Simulation summary

## monoclinic HfO2(010) between TiN(001) electrodes, Ti atom (bonded to 5 N at 1.99 to 2.14 Å and 1 F at 2.16 Å; bonded to the added F; in the electrode's outer plane) at interstitial F (2.0 Å into the monoclinic HfO2(010) from the electrode's outer plane) in a stack
PBEsol ΔSCF on r2SCAN geometries results
remark: atoms' shifts narrowly missed their lab check; one small model of the interface; the stack has a lower, rebuilt form; includes a wider rearrangement of the stack; atoms move off their sites
Ti 2p binding energy shift with respect to the same atom without the defect: -0.06 eV
initial-state Ti 2p binding energy shift relative to the same atom in the defect-free structure: -0.09 eV
Ti 2p chemical shift due to final-state effects, relative to the same atom in the defect-free system: 0.03 eV